First-principles data

With r2SCAN, we obtain for Ni₅Si₂ [Cccm] (remark: metallic, and in good metals electrons carry most of the heat) a bulk modulus divided by modulus of rigidity of 3.53, a vl of 6.29 km s⁻¹, a transverse sound velocity of 2.85 km s⁻¹, an average sound speed v_avg of 3.21 km s⁻¹, a Debye temperature θD of 433 K and an amorphous limit of the lattice thermal conductivity of 1.4 W/mK.

Calculations on SmMnSi [P4/nmm] with r2SCAN (remark: metallic, and in good metals electrons carry most of the heat) yield a bulk modulus divided by modulus of rigidity of 1.36, a vl of 5.02 km s⁻¹, a transverse sound velocity of 3.06 km s⁻¹, an average sound speed v_avg of 3.38 km s⁻¹, a Debye temperature θD of 369 K and an amorphous limit of the lattice thermal conductivity of 0.83 W/mK.

Calculations on AuIn [Cmcm] with r2SCAN (remark: metallic, and in good metals electrons carry most of the heat) yield a bulk modulus divided by modulus of rigidity of 4.31, a vl of 2.98 km s⁻¹, a transverse sound velocity of 1.25 km s⁻¹, an average sound speed v_avg of 1.42 km s⁻¹, a Debye temperature θD of 153 K and an amorphous limit of the lattice thermal conductivity of 0.40 W/mK.

With r2SCAN, we obtain for La₂YPdPt₂Sn₃ [Amm2] (remark: metallic, and in good metals electrons carry most of the heat) a bulk modulus divided by modulus of rigidity of 2.20, a vl of 4.07 km s⁻¹, a transverse sound velocity of 2.16 km s⁻¹, an average sound speed v_avg of 2.42 km s⁻¹, a Debye temperature θD of 252 K and an amorphous limit of the lattice thermal conductivity of 0.57 W/mK.

With r2SCAN+rVV10, we obtain for C₆H₁₀N₂S₂ [C2/c] a bulk modulus divided by modulus of rigidity of 1.96, a vl of 3.96 km s⁻¹, a transverse sound velocity of 2.18 km s⁻¹, an average sound speed v_avg of 2.43 km s⁻¹, a Debye temperature θD of 340 K and an amorphous limit of the lattice thermal conductivity of 1.0 W/mK.

With r2SCAN+rVV10, we obtain for CaInBr₃ [Cmcm] a bulk modulus divided by modulus of rigidity of 2.30, a vl of 3.00 km s⁻¹, a transverse sound velocity of 1.57 km s⁻¹, an average sound speed v_avg of 1.76 km s⁻¹, a Debye temperature θD of 166 K and an amorphous limit of the lattice thermal conductivity of 0.34 W/mK.

With r2SCAN, we obtain for Nb2RhSi2 [C2/m] (remark: metallic, and in good metals electrons carry most of the heat) a bulk modulus divided by modulus of rigidity of 2.06, a vl of 6.85 km s⁻¹, a transverse sound velocity of 3.71 km s⁻¹, an average sound speed v_avg of 4.15 km s⁻¹, a Debye temperature θD of 499 K and an amorphous limit of the lattice thermal conductivity of 1.3 W/mK.

With r2SCAN, we obtain for Ca₃Ni₆IrB₂ [R3̄m] (remark: metallic, and in good metals electrons carry most of the heat) a bulk modulus divided by modulus of rigidity of 2.12, a vl of 5.44 km s⁻¹, a transverse sound velocity of 2.93 km s⁻¹, an average sound speed v_avg of 3.27 km s⁻¹, a Debye temperature θD of 409 K and an amorphous limit of the lattice thermal conductivity of 1.1 W/mK.